Calculated properties

| Crystal | System | Functional | Remark | Isotropic ¹⁷O hyperfine coupling [MHz] | Principal ¹⁷O hyperfine value (smallest in size) [MHz] | Principal ¹⁷O hyperfine value (middle in size) [MHz] | Principal ¹⁷O hyperfine value (largest in size) [MHz] |
|---|---|---|---|---|---|---|---|
| amorphous In-Ga-Zn-O (In:Ga:Zn = 3:2:1) | O atom (neighbours Ga at 1.86 Å (which has 3 O), In at 2.05 Å (6 O), In at 2.26 Å (6 O); 3.06 Å from the defect) at an O vacancy holding two H (charge +1; as H2; the missing O was bonded to 2 In, 1 Ga and 1 Zn; nearest metals Ga at 2.0 Å, Zn at 2.6 Å, In at 2.8 Å, In at 3.1 Å and In at 3.6 Å) | LAK on r2SCAN geometries | not checked against measurements; a learned potential made the glass; it may ionize in a larger cell; this form is never the stable one in HSE06 | -74.2 | -64.0 | -64.8 | -93.7 |
| low-density amorphous InGaZnO4 (5.53 g/cm³) | O atom (neighbours Zn at 1.95 Å (which has 3 O), Zn at 2.06 Å (4 O), In at 2.14 Å (6 O), In at 2.14 Å (5 O); 2.73 Å from the defect) at an O vacancy (charge +1; the missing O was bonded to 2 In, 1 Ga and 1 Zn; nearest metals Ga at 1.7 Å, Zn at 2.0 Å, In at 2.5 Å, In at 2.9 Å and Ga at 3.2 Å) | LAK on r2SCAN geometries | not checked against measurements; a learned potential made the glass; this form is never the stable one in HSE06 | -56.9 | -47.8 | -48.0 | -74.9 |
| amorphous In-Zn oxide (In:Zn = 5:1) | O atom (neighbours Zn at 1.98 Å (which has 4 O), In at 2.08 Å (5 O), In at 2.16 Å (5 O), In at 2.31 Å (6 O); 2.43 Å from the defect) at interstitial H (charge 0; as H on metal; nearest metals Zn at 1.7 Å, In at 2.1 Å, In at 3.0 Å, In at 3.1 Å and In at 3.2 Å) | r2SCAN | a learned potential made the glass; the structure isn't a minimum in HSE06; this form is never the stable one in HSE06 | -29.8 | -14.5 | -14.6 | -60.3 |
| amorphous gallium zinc oxide with an atomic Ga:Zn ratio of 5:1 | O atom (neighbours Ga at 1.89 Å (which has 3 O), Ga at 1.95 Å (4 O), Ga at 1.97 Å (6 O), Zn at 2.04 Å (4 O); 2.46 Å from the defect) at an O vacancy (charge +1; the missing O was bonded to 3 Ga and 1 Zn; nearest metals Ga at 1.7 Å, Ga at 2.1 Å, Ga at 2.1 Å, Zn at 2.7 Å and Ga at 3.5 Å) | LAK on r2SCAN geometries | not checked against measurements; a learned potential made the glass; this form is never the stable one in HSE06 | -57.2 | -46.9 | -47.3 | -77.5 |
| amorphous In-Ga-Zn oxide (In:Ga:Zn = 1:2:1) | O atom (neighbours Ga at 1.84 Å (which has 4 O), Zn at 1.92 Å (4 O), In at 2.06 Å (5 O); 2.42 Å from the defect) at interstitial H (charge 0; as H on metal; nearest metals Zn at 1.8 Å, Ga at 2.5 Å, Ga at 2.9 Å, Ga at 3.0 Å and Ga at 3.1 Å) | r2SCAN | a learned potential made the glass; this form is never the stable one in HSE06 | -36.8 | -24.5 | -25.1 | -60.7 |
| amorphous gallium zinc oxide with an atomic Ga:Zn ratio of 1:5 | O atom (neighbours Ga at 1.84 Å (which has 3 O), Zn at 1.89 Å (4 O), Zn at 2.01 Å (4 O), Zn at 2.41 Å (4 O); 2.44 Å from the defect) at an O vacancy (charge +1; the missing O was bonded to 1 Ga and 3 Zn; nearest metals Ga at 1.7 Å, Zn at 1.9 Å, Zn at 2.2 Å, Zn at 2.7 Å and Zn at 3.3 Å) | HSE06 on r2SCAN geometries | not checked against measurements; a learned potential made the glass; the structure isn't a minimum in HSE06; this form is never the stable one in HSE06 | -25.8 | -13.0 | -13.5 | -50.9 |
| amorphous In-Zn oxide (In:Zn = 2:1) | O atom (neighbours Zn at 1.86 Å (which has 4 O), Zn at 1.95 Å (4 O), In at 2.19 Å (6 O); 2.4 Å from the defect) at interstitial H (charge 0; as H on metal; nearest metals Zn at 1.7 Å, In at 2.1 Å, Zn at 3.0 Å, Zn at 3.3 Å and In at 3.4 Å) | LAK on r2SCAN geometries | a learned potential made the glass; the structure isn't a minimum in HSE06; this form is never the stable one in HSE06 | -48.0 | -19.0 | -19.0 | -105 |
| amorphous In-Ga-Zn oxide (In:Ga:Zn = 4:1:1) | O atom (neighbours Ga at 1.93 Å (which has 4 O), In at 2.07 Å (4 O), In at 2.27 Å (6 O), In at 2.51 Å (6 O); 3.47 Å from the defect) at an O vacancy (charge +1; the missing O was bonded to 3 In and 2 Zn; nearest metals In at 2.4 Å, Zn at 2.4 Å, In at 2.5 Å, Zn at 2.5 Å and In at 2.6 Å) | r2SCAN | not checked against measurements; a learned potential made the glass; it may ionize in a larger cell; this form is never the stable one in HSE06 | -40.4 | -30.6 | -31.3 | -59.4 |
| amorphous Ga-Zn oxide (Ga:Zn = 1:1) | O atom (neighbours Ga at 1.82 Å (which has 3 O), Ga at 1.88 Å (4 O), Zn at 2.04 Å (4 O); 3.07 Å from the defect) at an O vacancy (charge +1; the missing O was bonded to 2 Ga and 1 Zn; nearest metals Ga at 1.9 Å, Zn at 2.2 Å, Ga at 2.9 Å, Ga at 3.0 Å and Ga at 3.6 Å) | r2SCAN | not checked against measurements; a learned potential made the glass; this form is never the stable one in HSE06 | -45.1 | -28.6 | -29.3 | -77.4 |
| amorphous indium gallium oxide with an atomic In:Ga ratio of 1:2 | O atom (neighbours In at 2.15 Å (which has 6 O), In at 2.17 Å (6 O), In at 2.18 Å (5 O); 3.96 Å from the defect) at an O vacancy holding one H (charge 0; as H on metal; the missing O was bonded to 2 In and 1 Ga; nearest metals Ga at 1.6 Å, In at 2.2 Å, In at 2.7 Å, Ga at 3.1 Å and Ga at 3.4 Å) | r2SCAN | not checked against measurements; a learned potential made the glass; this form is never the stable one in HSE06 | -107 | -96.0 | -96.0 | -130 |
| amorphous In-Ga-Zn-O (In:Ga:Zn = 3:1:1) | O atom (neighbours In at 2.12 Å (which has 5 O), In at 2.21 Å (4 O), In at 2.23 Å (6 O), In at 2.24 Å (6 O); 2.43 Å from the defect) at an O vacancy holding one H (charge 0; as H on metal; the missing O was bonded to 2 In, 1 Ga and 1 Zn; nearest metals In at 2.0 Å, In at 2.1 Å, In at 2.5 Å, Zn at 2.6 Å and Ga at 3.2 Å) | r2SCAN | not checked against measurements; a learned potential made the glass; this form is never the stable one in HSE06 | -59.8 | -46.6 | -46.8 | -86.1 |
| amorphous In-Ga-Zn-O (In:Ga:Zn = 1:3:2) | O atom (neighbours Ga at 1.83 Å (which has 4 O), Ga at 1.87 Å (4 O), Zn at 2.02 Å (4 O); 1.45 Å from the defect) at an O vacancy (charge +1; the missing O was bonded to 2 Ga and 1 Zn; nearest metals Ga at 1.6 Å, Zn at 1.9 Å, Ga at 2.5 Å, Ga at 3.0 Å and In at 3.5 Å) | r2SCAN | not checked against measurements; a learned potential made the glass; it may ionize in a larger cell; this form is never the stable one in HSE06 | -110 | -102 | -102 | -126 |